BeY2CaO5 (Pna2_1, No. 33)
functional: diffusion Monte Carlo on cohesion (with LDA's fixed nodes, against r2SCAN)
change in cohesive energy on going from DFT to diffusion QMC: -0.06 eV/atom

NaSi (C2/c)
functional: diffusion Monte Carlo on cohesion (with LDA's fixed nodes, against r2SCAN)
change in cohesive energy on going from DFT to diffusion QMC: -0.04 eV/atom

BeBaF4 (Pnma, No. 62)
functional: diffusion Monte Carlo on cohesion (with LDA's fixed nodes, against r2SCAN+rVV10)
change in cohesive energy on going from DFT to diffusion QMC: -0.25 eV/atom

Ba2P7I (P2_1/m, No. 11)
functional: diffusion Monte Carlo on cohesion (with LDA's fixed nodes, against r2SCAN)
change in cohesive energy on going from DFT to diffusion QMC: -0.09 eV/atom

SiPN3 (P2_1, No. 4)
functional: diffusion Monte Carlo on cohesion (with LDA's fixed nodes, against r2SCAN)
change in cohesive energy on going from DFT to diffusion QMC: 0.01 eV/atom

Ba2Cs2O3 (P2_1/c, No. 14)
functional: diffusion Monte Carlo on cohesion (with LDA's fixed nodes, against r2SCAN)
change in cohesive energy on going from DFT to diffusion QMC: -0.17 eV/atom

CaLi2SiSe4 (I-42m, No. 121)
functional: diffusion Monte Carlo on cohesion (with LDA's fixed nodes, against r2SCAN+rVV10)
change in cohesive energy on going from DFT to diffusion QMC: -0.08 eV/atom

B2 KBr
functional: diffusion Monte Carlo on cohesion (with LDA's fixed nodes, against r2SCAN)
change in cohesive energy on going from DFT to diffusion QMC: 0.12 eV/atom

Mg2SbN3 (C2/m, No. 12)
functional: diffusion Monte Carlo on cohesion (with LDA's fixed nodes, against r2SCAN)
change in cohesive energy on going from DFT to diffusion QMC: 0.00 eV/atom

Mg3P2 (P-3m1)
functional: diffusion Monte Carlo on cohesion (with LDA's fixed nodes, against r2SCAN)
change in cohesive energy on going from DFT to diffusion QMC: -0.14 eV/atom

AlCaSiH (P3m1, No. 156)
functional: diffusion Monte Carlo on cohesion (with LDA's fixed nodes, against r2SCAN)
change in cohesive energy on going from DFT to diffusion QMC: -0.11 eV/atom

rocksalt MgSe
functional: diffusion Monte Carlo on cohesion (with LDA's fixed nodes, against r2SCAN)
change in cohesive energy on going from DFT to diffusion QMC: -0.05 eV/atom

calcium titanate-type Al2MgO4
functional: diffusion Monte Carlo on cohesion (with LDA's fixed nodes, against r2SCAN)
change in cohesive energy on going from DFT to diffusion QMC: 0.00 eV/atom

Si3P4 (I-42m)
functional: diffusion Monte Carlo on cohesion (with LDA's fixed nodes, against r2SCAN)
change in cohesive energy on going from DFT to diffusion QMC: 0.00 eV/atom

Ba2O5S (I4/mcm, No. 140)
functional: diffusion Monte Carlo on cohesion (with LDA's fixed nodes, against r2SCAN)
change in cohesive energy on going from DFT to diffusion QMC: -0.11 eV/atom

Ca2NaIO6 (P2_1/c, No. 14)
functional: diffusion Monte Carlo on cohesion (with LDA's fixed nodes, against r2SCAN+rVV10)
change in cohesive energy on going from DFT to diffusion QMC: -0.23 eV/atom